Simulation summary

YTh2MnC3 (space group P4/mmm) by r²SCAN -> bulk elastic modulus 118 GPa
CaGa2WTe6 (space group P1) by r²SCAN -> formation energy per atom -0.55 eV atom⁻¹
Mn2Cu3Ga (space group R-3m), (20-25) surface by r²SCAN -> work function φ 4.12 eV
HfTiSe3 (space group Pbcn) by r²SCAN+rVV10 -> largest atomic magnetic moment 0.95 μ_B, spontaneous magnetization 0.00 T, magnitude of the spin polarisation P at the Fermi energy 0.00 %, ferromagnetic stabilization energy relative to the lowest competing magnetic order -25 meV per magnetic atom
MgTi2Te4 (space group Fd-3m) by r²SCAN+rVV10 -> mass per unit volume 5.13 g/cm³, E_compound − E_competing phases 73 meV per atom, cohesive energy (E_coh) 3.94 eV atom⁻¹, D(EF) 0.35 per eV per atom
Fe2Mo2SiAs (space group No. 26), double counting: fixed, bands: r2scan, kelvin: 600 by r²SCAN+DMFT at 600 K with a fixed double counting -> magnetic-ion PDOS normalized to the total DOS at the poorer DMFT gap edge (0 when the gap is absent or determined by a wide band) 0.00 %
ZnMnO2 (space group P3m1) by r²SCAN+U -> V/N 12.5 Å3/atom
ZnCo3 (space group No. 225) by r²SCAN -> modulus of rigidity (G) 77 GPa, Young's modulus E 203 GPa
HfMg4N4 (space group No. 60), without spin polarization by r²SCAN -> V/N 12.5 Å3/atom
orthorhombic barium orthosilicate by r²SCAN -> ΔE_rxn for release of solid SiO2 2.66 eV per formula unit of SiO₂
ScAgS2 (space group No. 156), (01-13) surface plane by r²SCAN (remark: perhaps lowered by a distortion) -> specific surface energy 0.52 J/m²
Ti4ZnN3 (space group No. 194) by r²SCAN -> modulus of rigidity (G) 124.9 GPa, Young's modulus E 310 GPa